SnGeSe4 (P1, No. 1) by HSE06 hybrid DFT (remark: doubtful: it includes the strain energy of another functional's geometry) -> GeSe2–SnSe2 mixing energy (Fdd2 endmembers as reference) 5.812 meV atom⁻¹